Simulation summary

uncovered (110) surface of SnO2 with the rutile structure, ordered monolayer of C6H6O (R-OH → RO* + H*, R = phenyl, H* on a surface anion), 4.66 molecules per nm², 2 per cell | BEEF-vdW on rev-vdW-DF2 geometries (remark: not checked against measurements; sensitive to the slab's thickness) | reaction energy per molecule relative to the uncoated surface and gas-phase molecules (negative = favorable) -1.19 eV
clean NiAl(110) surface, ordered monolayer of the thiol C12H10S (R-SH → RS* + ½ H2, R = biphenyl-4-yl), 4.33 molecules per nm², 2 per cell | optB88-vdW on rev-vdW-DF2 geometries (remark: not checked against measurements) | reaction energy per molecule relative to the uncoated surface and gas-phase molecules (negative = favorable) -2.03 eV
unmodified copper (100), ordered monolayer of the phosphonic acid C11H26NO3P (R-PO(OH)2 → RPO3H* + ½ H2, R = 11-aminoundecyl), 5.26 molecules per nm², 2 per cell | BEEF-vdW on rev-vdW-DF2 geometries (remark: not checked against measurements; a proton has passed between the heads, so the equation gives their average form) | reaction energy per molecule relative to the uncoated surface and gas-phase molecules (negative = favorable) -1.91 eV
bare Ta(110), ordered monolayer of the sulfonic acid C6H6O3S (R-SO3H → RSO3* + ½ H2, R = phenyl), 4.35 molecules per nm², 2 per cell | optB88-vdW on rev-vdW-DF2 geometries (remark: not checked against measurements) | reaction energy per molecule relative to the uncoated surface and gas-phase molecules (negative = favorable) -3.14 eV
bare CoSi2(111), ending in a Si-Co-Si trilayer, ordered monolayer of the thiol C18H38S (R-SH → RS* + ½ H2, R = octadecyl), 4.1 molecules per nm², 2 per cell | rev-vdW-DF2 (remark: not checked against measurements) | reaction energy per molecule relative to the uncoated surface and gas-phase molecules (negative = favorable) -2.82 eV | areal reaction energy ΔE/A (uncoated surface and gas as reference, ΔE < 0 favorable) -11.5 eV/nm² | bare-substrate work function 5.32 eV
4H-SiC(0001) slab whose top Si atoms each carry one OH, ordered monolayer of the aminosilane C15H35NOSi (O-H* + R-SiMe2(NMe2) → O-SiMe2R* + HNMe2, R = 11-hydroxyundecyl), 2.44 molecules per nm², 1 per cell | optB88-vdW on rev-vdW-DF2 geometries (remark: not checked against measurements; on the hexagonally stacked one of this polytype's two terraces) | reaction energy per molecule relative to the uncoated surface and gas-phase molecules (negative = favorable) -1.42 eV
bare wurtzite ZnO(10-10), ordered monolayer of the phosphonic acid C12H11O3P (R-PO(OH)2 → RPO3H* + H*, R = biphenyl-4-yl, H* on a surface anion), 2.98 molecules per nm², 1 per cell | rev-vdW-DF2 (remark: not checked against measurements) | reaction energy per molecule relative to the uncoated surface and gas-phase molecules (negative = favorable) -3.78 eV | areal reaction energy ΔE/A (uncoated surface and gas as reference, ΔE < 0 favorable) -11.3 eV/nm²
unmodified rhodium (111), ordered monolayer of the phosphonic acid C4H11O3P (R-PO(OH)2 → RPO3* + H2, R = butyl), 4.6 molecules per nm², 2 per cell | rev-vdW-DF2 (remark: not checked against measurements) | reaction energy per molecule relative to the uncoated surface and gas-phase molecules (negative = favorable) -1.06 eV | areal reaction energy ΔE/A (uncoated surface and gas as reference, ΔE < 0 favorable) -4.9 eV/nm² | bare-substrate work function 5.46 eV
diamond(111), with one H on each top C atom, ordered monolayer of the alkene C6H12 (C-H* + R-CH=CH2 → C-CH2CH2R*, R = butyl), 3.65 molecules per nm², 1 per cell | rev-vdW-DF2 (remark: not checked against measurements) | reaction energy per molecule relative to the uncoated surface and gas-phase molecules (negative = favorable) -0.60 eV | areal reaction energy ΔE/A (uncoated surface and gas as reference, ΔE < 0 favorable) -2.2 eV/nm²
uncovered (110) surface of TiO2 with the rutile structure, ordered monolayer of the carboxylic acid C13H26O2 (R-COOH → RCOO* + H*, R = dodecyl, H* on a surface anion), 5.23 molecules per nm², 2 per cell | r2SCAN+rVV10 on rev-vdW-DF2 geometries (remark: not checked against measurements; sensitive to the slab's thickness; not every molecule is bonded to the surface; protons moved, so the layer isn't quite the equation's product) | reaction energy per molecule relative to the uncoated surface and gas-phase molecules (negative = favorable) -2.39 eV
unmodified platinum (111), ordered monolayer of the carboxylic acid C12H22O2 (R-COOH → RCOO* + ½ H2, R = undec-10-enyl), 4.28 molecules per nm², 2 per cell | r2SCAN+rVV10 on rev-vdW-DF2 geometries (remark: not checked against measurements) | reaction energy per molecule relative to the uncoated surface and gas-phase molecules (negative = favorable) -1.26 eV | bare-substrate work function 5.84 eV
uncovered (110) surface of GeO2 with the rutile structure, ordered monolayer of the alcohol C8H18O (R-OH → RO* + H*, R = octyl, H* on a surface anion), 3.74 molecules per nm², 2 per cell | BEEF-vdW on rev-vdW-DF2 geometries (remark: not checked against measurements; sensitive to the slab's thickness; protons moved, so the layer isn't quite the equation's product) | reaction energy per molecule relative to the uncoated surface and gas-phase molecules (negative = favorable) -1.56 eV
bare β-Ga2O3(010), ordered monolayer of the thiol C18H38S (R-SH → RS* + H*, R = octadecyl, H* on a surface anion), 2.91 molecules per nm², 2 per cell | rev-vdW-DF2 (remark: not checked against measurements; the uncoated surface has a lower, rebuilt form) | reaction energy per molecule relative to the uncoated surface and gas-phase molecules (negative = favorable) -3.73 eV | areal reaction energy ΔE/A (uncoated surface and gas as reference, ΔE < 0 favorable) -10.9 eV/nm²
unmodified aluminum (111), ordered monolayer of the thiol C18H38S (R-SH → RS* + ½ H2, R = octadecyl), 4.84 molecules per nm², 1 per cell | rev-vdW-DF2 (remark: not checked against measurements; a thicker slab binds a little more weakly) | reaction energy per molecule relative to the uncoated surface and gas-phase molecules (negative = favorable) -2.58 eV | areal reaction energy ΔE/A (uncoated surface and gas as reference, ΔE < 0 favorable) -12.5 eV/nm²
bare monoclinic ZrO2(001) substrate, ordered monolayer of the sulfonic acid C4H10O3S (R-SO3H → RSO3* + H*, R = butyl, H* on a surface anion), 3.73 molecules per nm², 1 per cell | BEEF-vdW on rev-vdW-DF2 geometries (remark: not checked against measurements; the surface may rebuild to a lower form) | reaction energy per molecule relative to the uncoated surface and gas-phase molecules (negative = favorable) -2.26 eV
unmodified silver (111), ordered monolayer of the thiol C6HF5S (R-SH → RS* + ½ H2, R = pentafluorophenyl), 3.97 molecules per nm², 2 per cell | optB88-vdW on rev-vdW-DF2 geometries (remark: not checked against measurements; without the metal adatoms that real thiolates bind) | reaction energy per molecule relative to the uncoated surface and gas-phase molecules (negative = favorable) -1.14 eV
hydroxylated monoclinic HfO2(001), with 7.6 bridging OH per nm², ordered monolayer of the aminosilane C8H21NSi (O-H* + R-SiMe2(NMe2) → O-SiMe2R* + HNMe2, R = butyl), 2.53 molecules per nm², 2 per cell | BEEF-vdW on rev-vdW-DF2 geometries (remark: not checked against measurements) | reaction energy per molecule relative to the uncoated surface and gas-phase molecules (negative = favorable) -0.80 eV
bare Ni(111), ordered monolayer of the phosphonic acid C6H7O3P (R-PO(OH)2 → RPO3* + H2, R = phenyl), 3.21 molecules per nm², 1 per cell | optB88-vdW on rev-vdW-DF2 geometries (remark: not checked against measurements) | reaction energy per molecule relative to the uncoated surface and gas-phase molecules (negative = favorable) -1.28 eV
clean GaN(10-10) surface, ordered monolayer of the phosphonic acid C6H6F9O3P (R-PO(OH)2 → RPO3H* + H*, R = 1H,1H,2H,2H-perfluorohexyl, H* on a surface anion), 2.43 molecules per nm², 2 per cell | rev-vdW-DF2 (remark: not checked against measurements; protons moved, so the layer isn't quite the equation's product) | reaction energy per molecule relative to the uncoated surface and gas-phase molecules (negative = favorable) -5.46 eV | areal reaction energy ΔE/A (uncoated surface and gas as reference, ΔE < 0 favorable) -13.3 eV/nm²
bare monoclinic WO3(001), ordered monolayer of the carboxylic acid C7HF5O2 (R-COOH → RCOO* + H*, R = pentafluorophenyl, H* on a surface anion), 3.69 molecules per nm², 2 per cell | rev-vdW-DF2 (remark: not checked against measurements; protons moved, so the layer isn't quite the equation's product) | reaction energy per molecule relative to the uncoated surface and gas-phase molecules (negative = favorable) -1.44 eV | areal reaction energy ΔE/A (uncoated surface and gas as reference, ΔE < 0 favorable) -5.3 eV/nm²
unmodified palladium (111), ordered monolayer of the thiol C6H6S (R-SH → RS* + ½ H2, R = phenyl), 4.36 molecules per nm², 2 per cell | optB88-vdW on rev-vdW-DF2 geometries (remark: not checked against measurements; r2SCAN+rVV10's magnetism here may be an artefact) | reaction energy per molecule relative to the uncoated surface and gas-phase molecules (negative = favorable) -1.78 eV
clean RuAl(110) surface, ordered monolayer of the carboxylic acid C9H18O2 (R-COOH → RCOO* + ½ H2, R = octyl), 3.99 molecules per nm², 1 per cell | rev-vdW-DF2 (remark: not checked against measurements; r2SCAN+rVV10's magnetism here may be an artefact) | reaction energy per molecule relative to the uncoated surface and gas-phase molecules (negative = favorable) -1.95 eV | areal reaction energy ΔE/A (uncoated surface and gas as reference, ΔE < 0 favorable) -7.8 eV/nm² | bare-substrate work function 4.95 eV
clean AlN(10-10) surface, ordered monolayer of the carboxylic acid C12H24O3 (R-COOH → RCOO* + H*, R = 11-hydroxyundecyl, H* on a surface anion), 4.32 molecules per nm², 2 per cell | rev-vdW-DF2 (remark: not checked against measurements) | reaction energy per molecule relative to the uncoated surface and gas-phase molecules (negative = favorable) -4.99 eV | areal reaction energy ΔE/A (uncoated surface and gas as reference, ΔE < 0 favorable) -21.5 eV/nm²
bare Au(111), ordered monolayer of the phosphonic acid C6H2F5O3P (R-PO(OH)2 → RPO3H* + ½ H2, R = pentafluorophenyl), 3.92 molecules per nm², 2 per cell | BEEF-vdW on rev-vdW-DF2 geometries (remark: not checked against measurements; without the herringbone reconstruction) | reaction energy per molecule relative to the uncoated surface and gas-phase molecules (negative = favorable) -0.34 eV | bare-substrate work function 5.39 eV
clean ZrN(100) surface, ordered monolayer of the carboxylic acid C13H26O2 (R-COOH → RCOO* + ½ H2, R = dodecyl), 3.18 molecules per nm², 1 per cell | r2SCAN+rVV10 on rev-vdW-DF2 geometries (remark: not checked against measurements) | reaction energy per molecule relative to the uncoated surface and gas-phase molecules (negative = favorable) -4.01 eV | bare-substrate work function 2.28 eV
Ge(111) with every atop Ge site capped by one H atom, ordered monolayer of the alkyne C8H6 (Ge-H* + R-C≡CH → Ge-CH=CHR*, R = phenyl), 3.61 molecules per nm², 2 per cell | r2SCAN+rVV10 on rev-vdW-DF2 geometries (remark: not checked against measurements) | reaction energy per molecule relative to the uncoated surface and gas-phase molecules (negative = favorable) -2.37 eV
hydroxylated α-Al2O3(1-102) with 4.1 μ1-OH and 4.1 bridging OH per nm², ordered monolayer of the silanetriol C8H20O3Si (O-H* + R-Si(OH)3 → O-Si(OH)2R* + H2O, R = octyl), 4.11 molecules per nm², 1 per cell | r2SCAN+rVV10 on rev-vdW-DF2 geometries (remark: not checked against measurements; the silanes aren't cross-linked; protons moved, so the layer isn't quite the equation's product) | reaction energy per molecule relative to the uncoated surface and gas-phase molecules (negative = favorable) -2.57 eV
bare tetragonal SrTiO3(001), SrO-ended, ordered monolayer of the sulfonic acid C8H18O3S (R-SO3H → RSO3* + H*, R = octyl, H* on a surface anion), 3.3 molecules per nm², 1 per cell | BEEF-vdW on rev-vdW-DF2 geometries (remark: not checked against measurements) | reaction energy per molecule relative to the uncoated surface and gas-phase molecules (negative = favorable) -3.27 eV
clean MgO(100) surface, ordered monolayer of the amine C12H27N (R-NH2 → RNH2*, R = dodecyl), 3.79 molecules per nm², 1 per cell | r2SCAN+rVV10 on rev-vdW-DF2 geometries (remark: not checked against measurements) | reaction energy per molecule relative to the uncoated surface and gas-phase molecules (negative = favorable) -1.67 eV
bare Ru(10-10), ordered monolayer of the amine C6H7N (R-NH2 → RNH2*, R = phenyl), 3.49 molecules per nm², 2 per cell | BEEF-vdW on rev-vdW-DF2 geometries (remark: not checked against measurements; a ring has leant over, and binds through its carbons) | reaction energy per molecule relative to the uncoated surface and gas-phase molecules (negative = favorable) -0.89 eV
Si(111) with every atop Si site capped by one H atom, ordered monolayer of the alkene C9H10 (Si-H* + R-CH=CH2 → Si-CH2CH2R*, R = benzyl), 3.91 molecules per nm², 2 per cell | optB88-vdW on rev-vdW-DF2 geometries (remark: not checked against measurements) | reaction energy per molecule relative to the uncoated surface and gas-phase molecules (negative = favorable) -1.99 eV
bare TiC(100), ordered monolayer of the phosphonic acid C6H7O3P (R-PO(OH)2 → RPO3H* + ½ H2, R = phenyl), 3.57 molecules per nm², 1 per cell | rev-vdW-DF2 (remark: not checked against measurements) | reaction energy per molecule relative to the uncoated surface and gas-phase molecules (negative = favorable) -2.12 eV | areal reaction energy ΔE/A (uncoated surface and gas as reference, ΔE < 0 favorable) -7.6 eV/nm² | bare-substrate work function 4.68 eV